{"compound": "As4 Ga4 In1 N1", "space_group": "R3m", "system": "neutral V_As (site 4 of 4), 40-atom cell, from the pure elements", "method": "DFT-LDA", "remark": "doubtful: it includes the strain energy of another functional's geometry", "E_f [eV]": 3.0}